Computed values

* reaction intermediate for Si–O bond cleavage by HF₂⁻ in the SiO₂ cluster model Si(OH)₂F-OSi(OH)₃ in aqueous solution, 4 further explicit waters, etchant at 1 mol/L, associative path; at this point: adduct: B3LYP-D4/C-PCM Si-O distance (bond to the leaving group) 1.658 Å
* amorphous SiO₂ terminated with 2.1 OSiMe3 and 2.1 OH per nm², surface C atom (bonded to 3 H, and to C of the adsorbate; 0.2 Å above the adsorbate-free surface's top heavy atom) beside reacted MeCHO (turned into C3H7O (with CH3 from the slab, on Si)), coverage = 0.69/nm2: r2SCAN+rVV10 (remark: one small patch, and a learned potential made the glass; the surface is metastable, as it has a lower form; other products may be lower) bond length C-H 1.09 Å, bond length C-C (to the adsorbate) 1.52 Å